DFT results

- Ge3Si4Sr [R-3m, #166]: r²SCAN modulus of rigidity 53 GPa, E-modulus 129 GPa
- wollastonite-1A (CaO3Si): r²SCAN modulus of rigidity 51 GPa, E-modulus 131 GPa
- S8SrTiTl5V [P21, #4]: r2SCAN+rVV10 modulus of rigidity 10 GPa, E-modulus 26 GPa
- Cu4O5W [I-4, #82]: r2SCAN+U modulus of rigidity 11 GPa, E-modulus 29 GPa
- NbAs2 [C2/m]: r²SCAN modulus of rigidity 97 GPa, E-modulus 235 GPa
- rock-salt CaO [Fm-3m]: r²SCAN modulus of rigidity 82 GPa, E-modulus 200 GPa; vs lab value: shear modulus 74 GPa (single crystal, 273 K), Young's modulus 181 GPa (polycrystal, 273 K)
- As2Ga12Se13Zn [Cm, #8]: r²SCAN modulus of rigidity 19 GPa, E-modulus 47 GPa
- Mg2O3V [I4/mmm, #139]: r²SCAN modulus of rigidity 125 GPa, E-modulus 303 GPa
- ordered GaAs0.75P0.25 [P-43m, #215]: r²SCAN modulus of rigidity 50 GPa, E-modulus 123 GPa
- GaGe6Ni11O24 [P-3m1, #164]: r²SCAN modulus of rigidity 80 GPa, E-modulus 212 GPa
- AuS [C2/m, #12]: r²SCAN modulus of rigidity 10 GPa, E-modulus 27 GPa
- Cs4KNiO4 [P21/c]: r2SCAN+U modulus of rigidity 8 GPa, E-modulus 21 GPa
- CuKO2 [Pmmm, #47]: r2SCAN+U modulus of rigidity 31 GPa, E-modulus 81 GPa
- B2HfO6V [R-3, #148]: r2SCAN+U modulus of rigidity 81 GPa, E-modulus 209 GPa
- AuMgSb [F-43m, #216]: r2SCAN+rVV10 modulus of rigidity 29 GPa, E-modulus 77 GPa
- In3S3Se [R3m, #160]: r2SCAN+rVV10 modulus of rigidity 20 GPa, E-modulus 52 GPa
- CdGa2P4Sn [P-42m, #111]: r²SCAN modulus of rigidity 42 GPa, E-modulus 106 GPa
- AgAu2CuSi2Te8Zn2 [P1, #1]: r²SCAN modulus of rigidity 21 GPa, E-modulus 57 GPa
- Br4CdMn2Pb2Se3 [C2/m, #12]: r2SCAN+U+rVV10 modulus of rigidity 19 GPa, E-modulus 49 GPa
- GaHf5N8 [F-43m, #216]: GGA-PBEsol modulus of rigidity 86 GPa, E-modulus 226 GPa
- Mg2O8W3 [P63mc, #186]: r2SCAN+U modulus of rigidity 86 GPa, E-modulus 224 GPa
- NiMn2N3 [Immm]: r²SCAN modulus of rigidity 135 GPa, E-modulus 340 GPa
- PbHg2Te4 [I-4]: r2SCAN+rVV10 modulus of rigidity 13 GPa, E-modulus 33 GPa
- Al4NaO27Re4W3 [Pc, #7]: r²SCAN modulus of rigidity 90 GPa, E-modulus 223 GPa
- Rb2Na2Se [R-3m]: r²SCAN modulus of rigidity 3 GPa, E-modulus 8 GPa
- O11SrTa4 [P6322, #182]: r²SCAN modulus of rigidity 37 GPa, E-modulus 103 GPa
- Ga2GeO5 [Pnnm]: r²SCAN modulus of rigidity 63 GPa, E-modulus 163 GPa
- AlAu3CuGa3Te8 [P2, #3]: r2SCAN+rVV10 modulus of rigidity 16 GPa, E-modulus 40 GPa
- B2Hf2N [P63/mmc, #194]: r²SCAN modulus of rigidity 202 GPa, E-modulus 484 GPa
- Be3Se4Zn [P-4m2, #115]: r2SCAN+rVV10 modulus of rigidity 48 GPa, E-modulus 119 GPa
- Ca2Fe3O9Y [P21/c, #14]: r2SCAN+U modulus of rigidity 87 GPa, E-modulus 225 GPa
- Ta4V5Cr3 [P-6m2]: r²SCAN modulus of rigidity 85 GPa, E-modulus 226 GPa